A slab model of the (110) surface of Al5Cu4Rh (about 9 Å thick ({310} on the underlying cubic axes), with Ag for the outermost Cu) was studied in HSE, where its density of electronic states g(E) within roughly 0.2 eV on either side of the Fermi level equals 0.264 states/eV per atom.
K2PtTeSe (C2/m) was studied in PET-OMAD-S (machine-learned potential), where its Hill shear modulus equals 12.15 GPa, its Young's modulus (Voigt–Reuss–Hill average) equals 31.45 GPa, its maximum phonon frequency at Γ (simulation cell) equals 204.0 cm^-1, its mixing enthalpy with respect to Immm K2PtTe2 and Immm K2PtSe2 equals 12.89 meV atom⁻¹, its Hill-averaged Poisson ratio equals 0.295 and its longitudinal wave speed cL in a polycrystal equals 2.765 km/s.
PtCo4Ir (P-3m1, #164) was studied in PBEsol+DMFT, where its theoretical band gap equals 0.00 eV.
IrCo3Fe2Ti6 (I4mm, #107) was studied in GGA-PBEsol, where its density of electronic states g(E) within roughly 0.4 eV on either side of the Fermi level equals 0.896 states/eV per atom, its spin polarization near EF equals 22.43 %, its largest local magnetic moment (spin contribution) equals 1.022 μB and its mixing enthalpy with respect to P4/mmm Ti3FeIr2 and P4/mmm Ti3FeCo2 equals -5.558 meV atom⁻¹.